Calculated properties

| Compound | System | Theory | Remark | Result |
|---|---|---|---|---|
| Ga DB backed by three N atoms near the Al0.25Ga0.75N(0001)/Al2O3 interface | 0.9 Å into the Al0.25Ga0.75N from interface 1, the Ga face, (0001), of Al0.25Ga0.75N against Al2O3, total charge 0, reaction: Ga• + H2O → Ga-OH + H | r2SCAN | one path at one site in one model; the released atom ends up bonded, not free; not checked against measurements | energy of the transition state relative to the neutral dangling bond alone and H2O in the gas 1.34 eV; energy of the final state relative to the neutral dangling bond alone and H2O in the gas 0.85 eV |
| Si3≡Si• dangling bond near the Al2O3/Si(001) interface | 0.9 Å into the Si from interface 1, the upper (001) face of Si against Al2O3, total charge 0, reaction: Si• + H2O → Si-OH + H | r2SCAN+rVV10 | one path at one site in one model; the bonds that change differ from those named; the released atom ends up bonded, not free; not checked against measurements | energy of the transition state relative to the neutral dangling bond alone and H2O in the gas -0.08 eV; energy of the final state relative to the neutral dangling bond alone and H2O in the gas -2.04 eV |
| Ga dangling bond back-bonded to three N atoms near the interface of SiO2 on the polar faces of Al0.25Ga0.75N | 0.6 Å into the Al0.25Ga0.75N from interface 1, the metal face, (0001), of Al0.25Ga0.75N against SiO2, total charge 0, reaction: Ga• + H2O → Ga-OH + H | LC-ωPBE | one path at one site in one model; the released atom ends up bonded, not free; an end point may not be fully relaxed; may include a change elsewhere in the stack; more than one step, with one saddle converged; no saddle lies above both ends; not checked against measurements | energy of the transition state relative to the neutral dangling bond alone and H2O in the gas 0.46 eV |
| Si dangling bond back-bonded to three C atoms near the Al2O3/4H-SiC(0001) interface | 0.8 Å into the 4H-SiC from interface 1, the Si face, (0001), of 4H-SiC against Al2O3, total charge 0, reaction: Si• + H2O → Si-OH + H | r2SCAN+rVV10 | one path at one site in one model; an end point may not be fully relaxed; more than one step, with one saddle converged; not checked against measurements | energy of the transition state relative to the neutral dangling bond alone and H2O in the gas -0.17 eV |
| an As dangling bond (backed by one As, one Ga and one In) near the interface of Al2O3 on As-terminated In0.5Ga0.5As(001) | 1.4 Å into the In0.5Ga0.5As from interface 2, the lower As-terminated (001) face of In0.5Ga0.5As against Al2O3, total charge 0, reaction: among the atoms of As• + H2O, a step that breaks O-H and forms As-H | LC-ωPBE | one path at one site in one model; a more direct path may be much lower; not checked against measurements | energy of the transition state relative to the neutral dangling bond alone and H2O in the gas -0.59 eV |
| Si dangling bond with two N and one O back bonds near the Si(001)/Si4O5N2 interface | 1.9 Å into the amorphous Si4O5N2 from interface 1, total charge 0, reaction: Si• + H2O → Si-OH + H | LC-ωPBE | one path at one site in one model; an end point may not be fully relaxed; more than one step, with one saddle converged; not checked against measurements | energy of the transition state relative to the neutral dangling bond alone and H2O in the gas 0.61 eV |
| Si dangling bond back-bonded to three O atoms near the interface of SiO2 on Si0.5Ge0.5(001) strained to Si | 3.6 Å into the amorphous SiO2 from interface 2, total charge 0, reaction: Si• + H2O → Si-OH + H | RPBE | one path at one site in one model; an end point may not be fully relaxed; not checked against measurements | energy of the transition state relative to the neutral dangling bond alone and H2O in the gas 0.63 eV; energy of the final state relative to the neutral dangling bond alone and H2O in the gas 0.00 eV |
| Si•(Si₂Ge) dangling bond near the HfO2/SiO2/Si0.75Ge0.25(001) interface with the Si0.75Ge0.25 held to the Si in-plane lattice | 0.4 Å into the Si0.75Ge0.25 from interface 1, the upper (001) face of Si0.75Ge0.25 against SiO2, total charge 0, reaction: Si• + H2O → Si-OH + H | r2SCAN+rVV10 | one path at one site in one model; the released atom ends up bonded, not free; an end point may not be fully relaxed; not checked against measurements | energy of the transition state relative to the neutral dangling bond alone and H2O in the gas 0.50 eV |
| dangling bond on a germanium atom with two Ge and one O nearest neighbors, in the vicinity of the SiO2/Ge(001) interface | 0.6 Å into the Ge from interface 1, total charge 0, reaction: Ge• + H2O → Ge-OH + H | HISS | one path at one site in one model; the bonds that change differ from those named; the released atom ends up bonded, not free; an end point may not be fully relaxed; not checked against measurements | energy of the transition state relative to the neutral dangling bond alone and H2O in the gas 1.14 eV; energy of the final state relative to the neutral dangling bond alone and H2O in the gas 0.74 eV |
| Si DB with Si_2O backbonding near the interface of HfO2/SiO2/Si(001) | 0.5 Å into the Si from interface 4, the lower (001) face of Si against SiO2, total charge 0, reaction: Si• + H2O → Si-OH + H | HSE06 | one path at one site in one model; the released atom ends up bonded, not free; not checked against measurements | energy of the transition state relative to the neutral dangling bond alone and H2O in the gas 0.34 eV; energy of the final state relative to the neutral dangling bond alone and H2O in the gas -1.27 eV |
| a Si dangling bond (backed by two N and one O) near the interface of Si2N2O on Si(001) | 3.4 Å into the amorphous Si2N2O from interface 2, total charge 0, reaction: Si• + H2O → Si-OH + H | HSE06 | one path at one site in one model; the bonds that change differ from those named; the released atom ends up bonded, not free; not checked against measurements | energy of the transition state relative to the neutral dangling bond alone and H2O in the gas 1.56 eV |
| a Si dangling bond (backed by two Si and one O) near the interface of HfO2 on Si(001) | 0.4 Å into the Si from interface 1, the upper (001) face of Si against HfO2, total charge 0, reaction: Si• + H2O → Si-OH + H | HISS | one path at one site in one model; the released atom ends up bonded, not free; an end point may not be fully relaxed; more than one step, with one saddle converged; not checked against measurements | energy of the transition state relative to the neutral dangling bond alone and H2O in the gas 0.48 eV |